First-principles data

Calculations on a 2D form of Ge$_2$SeTe (uniaxial strain of +1.5% parallel to the shortest primitive vector) with PET-MAD-S 1.6 (machine-learned potential) (remark: doubtful: it relaxed to a cell whose proportions differ from the given one's by over 8%) yield a ΔE vs. the undeformed cell of 1.317 meV/atom and a 2D uniaxial stress σ (positive in tension) of 0.471 N/m. With PET-OMAD-S (machine-learned potential), we obtain for Ag$_2$SrGeS$_2$Se$_2$ (space group P1) (P1 ordered phase, 56% dissimilar pairs) a transverse wave speed c$_T$ in a polycrystalline solid of 1.718 km/s and a Θ$_D$ (elastic) of 201.3 K.